[r²SCAN+rVV10] short-circuited Pt(111)/wurtzite Al₀.₆₇Sc₀.₃₃N(0001)/Pt(111) capacitor, 8 cation planes thick, ordered alloy with zigzag chains of the rarer cation, fcc Pt strained to fit the film, abrupt single-domain model, with 2/3 N added for each outermost cation at its top interface, polarized toward the top interface, at the interface that the polarization points away from (remark: not checked against measurements): areal density of contacts from the film's N to the electrode's Pt = 10.9 per nm², shortest length of contacts from the film's N to the electrode's Pt = 2.09 Å, mean length of contacts from the film's N to the electrode's Pt = 2.12 Å, areal density of contacts from the film's Sc to the electrode's Pt = 14.5 per nm², shortest length of contacts from the film's Sc to the electrode's Pt = 2.66 Å, mean length of contacts from the film's Sc to the electrode's Pt = 3.32 Å